Relaxed structures from a DFT study of Ag on Cd's site next to P on Te's site in CdTe (F-43m)

They can include metastable forms, forms that only their symmetry keeps from distorting, and reference structures, such as a clean host or a free molecule. Many lattices were held, and may come from another functional. Learned potentials proposed many of the starting structures, and made any amorphous part.

A supercell with the defect (1 Ag, 107 Cd, 1 P and 107 Te atoms, charge +2), relaxed in r2SCAN:
216
Lattice="0 0 19.6721 0 19.6724 0 -19.6724 0 0" pbc="T T T"
Cd -9.867 3.288 0.015
Cd -16.207 3.411 0.02
Cd -16.377 9.829 0.009
Cd -3.318 9.841 0.013
Cd -9.857 16.382 0.001
Cd -13.111 19.667 0.006
Cd -16.409 16.346 0.124
Ag -19.303 0.839 0.369
Cd -3.65 3.694 0.389
Te -1.587 17.877 1.396
Te -11.49 1.637 1.647
Te -4.934 1.582 1.621
Te -8.186 4.898 1.634
Te -4.936 8.185 1.641
Te -14.733 11.46 1.639
Te -18.036 14.637 1.636
Te -11.493 14.754 1.64
Te -8.211 18.021 1.64
Te -14.632 5.035 1.683
Te -1.581 4.973 1.69
Te -18.015 8.198 1.658
Te -11.424 8.222 1.66
Te -1.651 11.442 1.651
Te -8.213 11.466 1.655
Te -4.987 14.669 1.669
Te -14.771 18.048 1.651
Te -17.688 2.05 1.984
Cd -3.146 19.663 3.154
Cd -13.085 3.298 3.311
Cd -6.582 3.256 3.306
Cd -16.359 6.587 3.313
Cd -9.811 6.552 3.292
Cd -3.286 6.606 3.322
Cd -19.663 9.829 3.295
Cd -13.086 9.841 3.294
Cd -6.566 9.836 3.289
Cd -16.358 13.055 3.314
Cd -9.843 13.126 3.282
Cd -3.277 13.084 3.29
Cd -19.548 16.345 3.263
Cd -13.121 16.388 3.285
Cd -6.562 16.396 3.282
Cd -9.857 19.662 3.278
Cd -16.3 0.019 3.373
Cd -19.652 3.411 3.465
Te -4.834 18.053 4.814
Te -8.203 1.612 4.919
Te -1.622 1.622 4.888
Te -11.441 4.925 4.945
Te -4.915 4.903 4.902
Te -14.724 8.222 4.948
Te -8.185 8.192 4.931
Te -1.638 8.215 4.947
Te -18.033 11.46 4.939
Te -11.462 11.487 4.931
Te -4.925 11.471 4.927
Te -14.754 14.747 4.918
Te -8.197 14.765 4.916
Te -1.633 14.791 4.858
Te -18.021 18.048 4.902
Te -11.48 18.025 4.921
Te -14.675 1.666 4.998
Te -17.989 5.035 5.04
Cd -3.288 3.255 6.538
Cd -0.007 13.14 6.526
Cd -3.277 16.4 6.527
Cd -6.514 19.644 6.504
Cd -16.361 3.298 6.587
Cd -9.819 3.27 6.577
Cd -6.554 6.545 6.558
Cd -13.096 6.561 6.576
Cd -0.013 6.625 6.64
Cd -16.378 9.841 6.586
Cd -9.831 9.835 6.564
Cd -3.299 9.841 6.575
Cd -13.105 13.12 6.567
Cd -6.57 13.118 6.553
Cd -16.387 16.389 6.551
Cd -9.835 16.394 6.561
Cd -19.666 19.667 6.561
Cd -13.064 19.666 6.608
Te -18.025 1.637 8.182
Te -11.437 1.635 8.235
Te -4.919 1.62 8.175
Te -14.727 4.925 8.232
Te -8.181 4.909 8.207
Te -1.652 4.899 8.181
Te -18.012 8.222 8.248
Te -11.461 8.199 8.211
Te -4.921 8.18 8.201
Te -14.741 11.487 8.21
Te -8.195 11.477 8.197
Te -1.64 11.494 8.169
Te -18.033 14.754 8.179
Te -11.471 14.763 8.201
Te -4.919 14.772 8.166
Te -14.751 18.025 8.192
Te -8.175 18.042 8.171
Te -1.636 18.023 8.178
Cd -19.657 3.288 9.805
Cd -6.554 3.255 9.828
Cd -9.832 6.546 9.839
Cd -3.293 6.527 9.826
Cd -13.108 9.835 9.841
Cd -6.569 9.824 9.827
Cd -0.009 9.868 9.824
Cd -16.39 13.126 9.829
Cd -9.842 13.11 9.83
Cd -3.303 13.107 9.797
Cd -13.111 16.394 9.837
Cd -6.569 16.389 9.817
Cd 0.001 16.382 9.815
Cd -3.297 19.642 9.805
Cd -16.394 19.662 9.816
Cd -13.094 3.27 9.853
Cd -16.38 6.552 9.861
Cd -9.815 19.645 9.856
Te -1.646 1.631 11.425
Te -1.658 8.202 11.434
Te -1.637 14.723 11.432
Te -14.753 1.612 11.469
Te -8.183 1.629 11.489
Te -18.038 4.898 11.486
Te -11.465 4.909 11.491
Te -4.918 4.888 11.483
Te -14.741 8.192 11.487
Te -8.195 8.184 11.477
Te -18.017 11.466 11.459
Te -11.475 11.477 11.477
Te -4.932 11.477 11.453
Te -14.757 14.765 11.475
Te -8.208 14.762 11.463
Te -18.032 18.021 11.461
Te -11.502 18.042 11.497
Te -4.925 18.025 11.47
Cd -3.304 16.322 13.044
Cd -0.033 19.664 13.029
Cd -3.268 3.235 13.073
Cd -16.366 3.256 13.09
Cd -9.844 3.255 13.117
Cd -13.113 6.545 13.118
Cd -6.569 6.535 13.103
Cd -0.006 6.597 13.058
Cd -16.383 9.836 13.106
Cd -9.845 9.824 13.103
Cd -3.305 9.823 13.076
Cd -13.119 13.118 13.102
Cd -6.585 13.104 13.087
Cd -0.021 13.066 13.066
Cd -16.39 16.397 13.11
Cd -9.855 16.389 13.103
Cd -6.558 19.664 13.114
Cd -13.169 19.644 13.158
Te -18.051 1.582 14.738
Te -1.689 4.958 14.719
Te -18.031 8.185 14.736
Te -4.938 8.192 14.734
Te -1.652 11.44 14.716
Te -14.745 11.471 14.747
Te -8.219 11.477 14.74
Te -18.003 14.669 14.685
Te -4.937 14.735 14.735
Te -1.585 17.932 14.679
Te -8.202 18.025 14.747
Te -11.497 1.62 14.753
Te -4.883 1.623 14.789
Te -14.77 4.903 14.757
Te -8.189 4.888 14.754
Te -11.471 8.181 14.751
Te -11.506 14.772 14.753
Te -14.858 18.053 14.838
Cd -19.283 3.694 16.022
Cd -3.58 19.199 16.092
Cd -3.335 13.033 16.337
Cd -0.038 16.173 16.298
Cd -6.6 3.235 16.404
Cd -13.134 3.255 16.384
Cd -9.846 6.528 16.379
Cd -16.35 6.606 16.386
Cd -3.274 6.636 16.398
Cd -19.659 9.841 16.355
Cd -13.097 9.841 16.374
Cd -6.596 9.823 16.367
Cd -16.382 13.084 16.395
Cd -9.875 13.107 16.369
Cd -6.629 16.322 16.367
Cd -13.145 16.4 16.395
Cd -9.867 19.642 16.376
Cd -16.518 19.663 16.526
Te -14.784 1.622 18.05
Te -8.247 1.631 18.026
Te -11.491 4.899 18.02
Te -4.953 4.959 17.983
Te -14.725 8.215 18.034
Te -8.238 8.202 18.014
Te -1.642 8.24 18.03
Te -18.021 11.442 18.021
Te -4.956 11.441 18.02
Te -11.503 11.494 18.032
Te -1.681 14.639 17.991
Te -8.24 14.723 18.035
Te -14.814 14.791 18.039
Te -11.494 18.023 18.036
Te -17.982 4.973 18.091
Te -18.276 17.878 18.085
Te -4.993 17.932 18.087
P -0.84 18.927 18.832
Cd -0.03 13.034 19.642
Cd -3.374 16.173 19.634
Cd -6.643 19.664 19.639
Cd -13.031 6.625 19.659
Cd -6.615 6.597 19.667
Cd -0.007 6.641 19.665
Cd -9.848 9.868 19.662
Cd -13.146 13.14 19.665
Cd -6.607 13.066 19.65

A supercell with the defect (108 Cd, 1 P and 107 Te atoms, charge -1), relaxed in r2SCAN:
216
Lattice="0 0 19.6721 0 19.6724 0 -19.6724 0 0" pbc="T T T"
Cd -16.427 3.247 0.015
Cd -9.83 3.274 0.002
Cd -0.008 6.546 0.008
Cd -13.122 6.551 0.005
Cd -6.552 6.552 0.002
Cd -16.4 9.842 0.002
Cd -9.83 9.843 0.005
Cd -3.271 9.848 0.008
Cd -13.121 13.121 0.002
Cd -6.525 13.147 0.015
Cd -16.434 16.392 -0.002
Cd -9.825 16.402 0.008
Cd -13.127 19.665 0.008
Cd -3.087 16.584 0.187
Cd -0.189 19.483 0.19
Te -18.074 1.599 1.615
Te -11.475 1.636 1.64
Te -14.766 4.907 1.634
Te -8.185 4.906 1.644
Te -1.64 4.9 1.64
Te -18.037 8.197 1.64
Te -11.475 8.197 1.639
Te -4.915 8.197 1.639
Te -14.766 11.487 1.644
Te -8.185 11.487 1.634
Te -1.64 11.493 1.64
Te -11.475 14.758 1.64
Te -4.876 14.797 1.612
Te -14.772 18.033 1.64
Te -8.179 18.033 1.64
P -1.639 18.033 1.638
Te -4.877 1.598 1.665
Te -18.076 14.797 1.665
Cd -0.192 16.584 3.091
Cd -3.092 19.481 3.085
Cd -16.434 0.003 3.281
Cd -6.525 3.247 3.263
Cd 0.002 3.239 3.281
Cd -13.121 3.274 3.276
Cd -3.272 6.546 3.27
Cd -16.4 6.552 3.276
Cd -9.83 6.551 3.273
Cd -13.122 9.843 3.273
Cd -6.552 9.842 3.276
Cd -0.009 9.848 3.271
Cd -16.427 13.148 3.263
Cd -9.83 13.12 3.276
Cd -3.282 13.155 3.28
Cd -13.127 16.402 3.271
Cd -6.517 16.391 3.28
Cd -9.825 19.665 3.27
Te -14.761 1.635 4.913
Te -8.191 1.637 4.915
Te -1.666 1.597 4.875
Te -18.038 4.911 4.913
Te -11.475 4.916 4.915
Te -4.915 4.912 4.915
Te -14.757 8.197 4.915
Te -8.194 8.197 4.915
Te -1.64 8.197 4.914
Te -18.036 11.481 4.914
Te -11.475 11.478 4.915
Te -4.913 11.482 4.913
Te -14.761 14.757 4.914
Te -8.189 14.759 4.913
Te -1.616 14.795 4.877
Te -18.075 18.009 4.877
Te -11.475 18.033 4.914
Te -4.877 18.058 4.877
Cd 0.001 0.003 6.517
Cd -3.264 3.246 6.524
Cd -0.016 13.147 6.524
Cd -16.427 16.409 6.524
Cd -3.282 16.392 6.518
Cd -6.525 19.658 6.525
Cd -13.121 -0.002 6.551
Cd -16.397 3.276 6.554
Cd -9.831 3.273 6.551
Cd -13.116 6.557 6.553
Cd -6.551 6.553 6.551
Cd -0.003 6.552 6.551
Cd -16.401 9.842 6.551
Cd -9.835 9.837 6.553
Cd -3.277 9.843 6.551
Cd -13.12 13.122 6.55
Cd -6.554 13.118 6.554
Cd -9.83 16.396 6.551
Te -18.039 1.634 8.19
Te -11.475 1.637 8.195
Te -4.915 1.637 8.191
Te -14.755 4.918 8.197
Te -8.195 4.917 8.196
Te -1.645 4.906 8.185
Te -18.036 8.197 8.194
Te -11.475 8.197 8.197
Te -4.915 8.197 8.194
Te -14.756 11.477 8.195
Te -8.196 11.476 8.197
Te -1.634 11.487 8.185
Te -18.037 14.757 8.19
Te -11.475 14.757 8.194
Te -4.913 14.759 8.19
Te -14.766 18.028 8.185
Te -8.185 18.038 8.185
Te -1.64 18.033 8.179
Cd -13.116 3.276 9.835
Cd -6.551 3.273 9.831
Cd -0.003 3.274 9.83
Cd -16.398 6.557 9.835
Cd -9.835 6.556 9.835
Cd -3.275 6.551 9.829
Cd -13.117 9.838 9.835
Cd -6.554 9.837 9.835
Cd -0.005 9.843 9.829
Cd -16.401 13.122 9.831
Cd -9.835 13.119 9.835
Cd -3.277 13.12 9.83
Cd -13.122 16.399 9.829
Cd -6.552 16.396 9.83
Cd -0.008 16.401 9.825
Cd -16.4 19.67 9.829
Cd -9.83 19.668 9.83
Cd -3.272 19.665 9.825
Te -14.757 1.637 11.475
Te -8.194 1.637 11.476
Te -1.64 1.636 11.476
Te -18.036 4.916 11.475
Te -11.475 4.917 11.476
Te -4.915 4.916 11.476
Te -14.756 8.197 11.476
Te -8.195 8.197 11.476
Te -1.64 8.196 11.475
Te -18.036 11.478 11.476
Te -11.476 11.476 11.476
Te -4.915 11.478 11.476
Te -14.757 14.757 11.476
Te -8.194 14.757 11.476
Te -1.64 14.758 11.476
Te -18.037 18.033 11.476
Te -11.475 18.033 11.476
Te -4.914 18.033 11.476
Cd -16.4 3.273 13.12
Cd -9.835 3.275 13.116
Cd -3.276 3.274 13.121
Cd -13.117 6.556 13.117
Cd -6.554 6.556 13.116
Cd -0.005 6.551 13.121
Cd -16.398 9.838 13.116
Cd -9.835 9.838 13.117
Cd -3.274 9.842 13.121
Cd -13.117 13.119 13.116
Cd -6.551 13.121 13.119
Cd -0.003 13.12 13.121
Cd -16.4 16.396 13.121
Cd -9.83 16.398 13.121
Cd -3.271 16.402 13.127
Cd -13.122 19.668 13.121
Cd -6.552 19.67 13.121
Cd -0.008 19.665 13.127
Te -18.036 1.637 14.76
Te -11.475 1.637 14.757
Te -4.913 1.634 14.762
Te -14.756 4.917 14.756
Te -8.196 4.917 14.756
Te -1.634 4.907 14.766
Te -18.036 8.197 14.757
Te -11.475 8.197 14.756
Te -4.915 8.196 14.757
Te -14.755 11.476 14.755
Te -8.195 11.477 14.756
Te -1.645 11.486 14.766
Te -18.038 14.759 14.761
Te -11.476 14.757 14.757
Te -4.915 14.757 14.76
Te -14.766 18.038 14.766
Te -8.185 18.028 14.766
Te -1.639 18.033 14.773
Cd -9.83 -0.002 16.399
Cd -3.281 0.003 16.433
Cd -0.015 3.247 16.426
Cd -13.12 3.273 16.4
Cd -6.553 3.275 16.398
Cd -16.401 6.553 16.4
Cd -9.835 6.557 16.397
Cd -3.277 6.551 16.399
Cd -13.117 9.838 16.397
Cd -6.551 9.841 16.4
Cd -0.003 9.842 16.399
Cd -16.398 13.119 16.398
Cd -9.832 13.121 16.4
Cd -3.265 13.147 16.426
Cd -19.67 16.392 16.433
Cd -13.121 16.396 16.399
Cd -6.526 16.408 16.426
Cd -16.426 19.658 16.426
Te -14.76 1.637 18.036
Te -8.19 1.634 18.038
Te -18.036 4.912 18.036
Te -11.475 4.916 18.036
Te -4.913 4.911 18.039
Te -14.757 8.197 18.036
Te -8.194 8.197 18.036
Te -1.64 8.196 18.037
Te -18.039 11.482 18.038
Te -11.476 11.478 18.036
Te -4.915 11.481 18.036
Te -14.762 14.759 18.038
Te -8.191 14.757 18.036
Te -11.475 18.033 18.037
Te -1.613 1.598 18.075
Te -1.664 14.795 18.073
Te -4.877 18.008 18.074
Te -18.074 18.058 18.074
Cd -6.518 0.002 19.67
Cd -3.281 3.239 19.67
Cd -19.67 13.155 19.67
